At the r2SCAN+rVV10 level, TcLiRbCl6 [P-31c] shows a conduction-band effective mass parallel to the ab plane of 11 m0 and a conduction-band effective mass along c of 46 m0.

At the DFT-r2SCAN level, BaAg2MgV2O8 [P-3] shows a conduction-band effective mass parallel to the ab plane of 8.2 m0 and a conduction-band effective mass along c of 10 m0.

According to DFT-r2SCAN, Lu(OH)3 [R-3] has a conduction-band effective mass parallel to the ab plane of 0.48 m0 and a conduction-band effective mass along c of 0.47 m0.

At the DFT-r2SCAN level, Ta2PbLi2O7 [I4/mmm] shows a conduction-band effective mass parallel to the ab plane of 0.32 m0.

According to DFT-r2SCAN, CsRb(N3)2 [I422] has a conduction-band effective mass parallel to the ab plane of 0.89 m0 and a conduction-band effective mass along c of 4.5 m0.

According to r2SCAN+rVV10, In3TeCl7 [Cm] has a m_e* (20° from [100]) of 0.34 m0, an electron effective mass along the b axis of 0.50 m0 and an electron effective mass at 20° from c* of 0.58 m0.

According to r2SCAN+rVV10, Sr2BaI6 [C2/m] has an electron effective mass along the b axis of 0.46 m0, an electron mass 3° off the c-axis of 0.59 m0 and a m_n* at 3° to the bc-plane normal of 2.1 m0.

According to r2SCAN+rVV10, CsBe2Cl5 [C2] has an electron effective mass along the b axis of 0.50 m0, an electron effective mass at 17° from c* of 0.55 m0 and a m_e* (17° from [100]) of 0.60 m0.

According to r2SCAN+U+rVV10, MnSr2BaCl8 [P2/m] has an electron effective mass along the b axis of 0.49 m0, a m_e* (4° from [100]) of 0.53 m0 and an electron effective mass at 4° from c* of 0.65 m0.

At the r2SCAN+U level, InMnF5 [Immm] shows a m_e* along a of 0.51 m0, an electron effective mass along the b axis of 0.53 m0 and a conduction-band effective mass along c of 0.53 m0.

According to r2SCAN+rVV10, C6H6CdN8O4 [C2/c] has a m_n* at 8° to the bc-plane normal of 12 m0, an electron effective mass along the b axis of 28 m0 and an electron mass 8° off the c-axis of 48 m0.

At the r2SCAN+U level, V4LiO10 [P1] shows an electron effective mass along an axis tilted 4 degrees from [110] of 1.9 m0 and an electron effective mass along an axis tilted 6 degrees from [1−10] of 3.7 m0.

At the DFT-r2SCAN level, NaVTeO5 [P21/c] shows an electron effective mass at 11° from c* of 1.7 m0, a m_e* (11° from [100]) of 8.8 m0 and an electron effective mass along the b axis of 14 m0.

At the r2SCAN+rVV10 level, C7H10FO7PS [P-1] shows a conduction-band effective mass along c of 13 m0 and a m_e* (19° from [100]) of 16 m0.

According to DFT-r2SCAN, Mg5CaP4 [P-3m1] has a conduction-band effective mass parallel to the ab plane of 0.33 m0 and a conduction-band effective mass along c of 15 m0.

According to r2SCAN+U, Li3Cr2P2O8F2 [P-1] has a m_e* (3° from [100]) of 2.0 m0 and an electron effective mass along an axis tilted 16 degrees from [111] of 18 m0.

At the r2SCAN+rVV10 level, C11H17Br2InN4OS [P-1] shows an electron effective mass along an axis tilted 14 degrees from [10−1] of 3.9 m0, an effective mass of electrons at an angle of 18° to the crystallographic b axis of 5.1 m0 and an electron effective mass along an axis tilted 21 degrees from [1−11] of 14 m0.

At the r2SCAN+rVV10 level, Tl2Li3I5 [C2/m] shows an effective mass of electrons in the [10−1] direction of 0.42 m0, an electron effective mass along the b axis of 0.68 m0 and an electron effective mass along an axis tilted 22 degrees from [101] of 0.74 m0.

At the DFT-r2SCAN level, BiLuO3 [R-3] shows a conduction-band effective mass parallel to the ab plane of 1.4 m0 and a conduction-band effective mass along c of 0.38 m0.

According to DFT-r2SCAN, Cs2LiF3 [C2/m] has an electron effective mass at 9° from c* of 0.50 m0 and an effective electron mass m*_e (⊥ to that direction) of 0.47 m0.

According to r2SCAN+rVV10, YAuTe2 [Cm] has an electron effective mass along the b axis of 0.32 m0, a conduction-band effective mass along c of 0.68 m0 and a m_e* (⊥ bc) of 26 m0.

According to r2SCAN+rVV10, TlRhO2 [P21/m] has an electron effective mass along the b axis of 0.18 m0, a m_e* along a of 0.43 m0 and a conduction-band effective mass along c of 1.9 m0.

According to r2SCAN+rVV10, Bi2SnS4 [C2/m] has an electron effective mass along the b axis of 0.18 m0, an electron mass 5° off the c-axis of 0.23 m0 and a m_n* at 5° to the bc-plane normal of 2.3 m0.

At the DFT-r2SCAN level, CaZr2IrO8 [Cmmm] shows a m_e* along a of 1.2 m0, an electron effective mass along the b axis of 25 m0 and a conduction-band effective mass along c of 37 m0.